Calculations on an ordered monolayer of the phosphonic acid C12H27O3P (R-PO(OH)2 → RPO3* + H2, R = dodecyl) on bare NiAl(110) with r2SCAN+rVV10 on rev-vdW-DF2 geometries (remark: this kind of calculation missed its lab check; at one density or more, the molecules pull a cation off the surface, and may etch it) yield a packing density with the lowest energy per molecule (out of 3.46 and 4.33) of 3.46 molecules/nm².
Calculations on an ordered monolayer of the alcohol C18H38O (R-OH → RO* + H*, R = octadecyl, H* on a surface anion) on bare w-ZnO(10-10) with optB88-vdW on rev-vdW-DF2 geometries (remark: this kind of calculation missed its lab check; at one density or more, protons moved, so the layer isn't quite the equation's product) yield a packing density with the lowest energy per molecule (out of 2.98, 3.98 and 4.47) of 4.47 molecules/nm².
Calculations on an ordered monolayer of the sulfonic acid C8H18O3S (R-SO3H → RSO3* + H*, R = octyl, H* on a surface anion) on bare tetragonal SrTiO3(001), SrO-ended with optB88-vdW on rev-vdW-DF2 geometries (remark: this kind of calculation missed its lab check) yield a packing density with the lowest energy per molecule (out of 2.2, 3.3 and 4.95) of 2.20 molecules/nm².
With r2SCAN+rVV10 on rev-vdW-DF2 geometries, we obtain for an ordered monolayer of the carboxylic acid C5H10O2 (R-COOH → RCOO* + ½ H2, R = butyl) on pristine (111) facet of Al (remark: this kind of calculation missed its lab check) a packing density with the lowest energy per molecule (out of 3.63, 4.15 and 4.84) of 3.63 molecules/nm².
With rev-vdW-DF2, we obtain for an ordered monolayer of the thiol C12H26S (R-SH → RS* + ½ H2, R = dodecyl) on unpassivated θ-TaN(0001), Ta-terminated (remark: this kind of calculation missed its lab check) a packing density with the lowest energy per molecule (out of 3.84, 4.48 and 5.38) of 4.48 molecules/nm².
Calculations on an ordered monolayer of the phosphonic acid C4H11O3P (R-PO(OH)2 → RPO3H* + H*, R = butyl, H* on a surface anion) on pristine (10-10) face of AlN with BEEF-vdW on rev-vdW-DF2 geometries (remark: this kind of calculation missed its lab check; at one density or more, protons moved, so the layer isn't quite the equation's product; at one density or more, the molecules pull a cation off the surface, and may etch it) yield a packing density with the lowest energy per molecule (out of 2.59, 3.24 and 4.32) of 3.24 molecules/nm².
With BEEF-vdW on rev-vdW-DF2 geometries, we obtain for an ordered monolayer of the alkyne C6H10 (R-C≡CH → RCC* + ½ H2, R = butyl) on pristine (110) facet of Ta (remark: this kind of calculation missed its lab check) a packing density with the lowest energy per molecule (out of 3.72, 4.35 and 5.21) of 4.35 molecules/nm².
Calculations on an ordered monolayer of the phosphonic acid C6H2F5O3P (R-PO(OH)2 → RPO3H* + ½ H2, R = pentafluorophenyl) on pristine (110) facet of W with BEEF-vdW on rev-vdW-DF2 geometries (remark: this kind of calculation missed its lab check) yield a packing density with the lowest energy per molecule (out of 2.83, 3.54 and 4.04) of 3.54 molecules/nm².
With BEEF-vdW on rev-vdW-DF2 geometries, we obtain for an ordered monolayer of the phosphonic acid C18H39O3P (R-PO(OH)2 → RPO3* + H2, R = octadecyl) on bare Ru(0001) (remark: this kind of calculation missed its lab check) a packing density with the lowest energy per molecule (out of 3.17, 3.97 and 4.54) of 3.97 molecules/nm².
Calculations on an ordered monolayer of the thiol C12H26S (R-SH → RS* + ½ H2, R = dodecyl) on bare CoSi2(111), ending in a Si-Co-Si trilayer with r2SCAN+rVV10 on rev-vdW-DF2 geometries (remark: this kind of calculation missed its lab check) yield a packing density with the lowest energy per molecule (out of 3.28, 4.1 and 5.47) of 4.10 molecules/nm².
Calculations on an ordered monolayer of the thiol C10H5F17S (R-SH → RS* + ½ H2, R = 1H,1H,2H,2H-perfluorodecyl) on pristine (111) facet of Ni with BEEF-vdW on rev-vdW-DF2 geometries (remark: this kind of calculation missed its lab check) yield a packing density with the lowest energy per molecule (out of 2.4, 2.75 and 3.21) of 2.75 molecules/nm².
Calculations on an ordered monolayer of the sulfonic acid C8H18O3S (R-SO3H → RSO3* + ½ H2, R = octyl) on pristine (110) face of RuAl with optB88-vdW on rev-vdW-DF2 geometries (remark: this kind of calculation missed its lab check; r2SCAN+rVV10's magnetism here may be an artefact) yield a packing density with the lowest energy per molecule (out of 3.19 and 3.99) of 3.99 molecules/nm².
Calculations on an ordered monolayer of the carboxylic acid C12H22O2 (R-COOH → RCOO* + ½ H2, R = undec-10-enyl) on pristine (111) facet of Ag with rev-vdW-DF2 (remark: this kind of calculation missed its lab check) yield a packing density with the lowest energy per molecule (out of 3.97, 4.63 and 5.56) of 5.56 molecules/nm².
With optB88-vdW on rev-vdW-DF2 geometries, we obtain for an ordered monolayer of the alcohol C10H5F17O (R-OH → RO* + H*, R = 1H,1H,2H,2H-perfluorodecyl, H* on a surface anion) on bare rutile SnO2(110) (remark: this kind of calculation missed its lab check; sensitive to the slab's thickness) a packing density with the lowest energy per molecule (out of 1.86, 2.33 and 3.11) of 1.86 molecules/nm².
With BEEF-vdW on rev-vdW-DF2 geometries, we obtain for an ordered monolayer of the sulfonic acid C18H38O3S (R-SO3H → RSO3* + H*, R = octadecyl, H* on a surface anion) on clean alpha-Al2O3 (1-102) (remark: this kind of calculation missed its lab check) a packing density with the lowest energy per molecule (out of 2.74 and 4.11) of 2.74 molecules/nm².
With BEEF-vdW on rev-vdW-DF2 geometries, we obtain for an ordered monolayer of the alcohol C4H10O (R-OH → RO* + H*, R = butyl, H* on a surface anion) on uncovered (110) surface of GeO2 with the rutile structure (remark: this kind of calculation missed its lab check; sensitive to the slab's thickness; at one density or more, protons moved, so the layer isn't quite the equation's product) a packing density with the lowest energy per molecule (out of 2.8, 3.74 and 4.2) of 2.80 molecules/nm².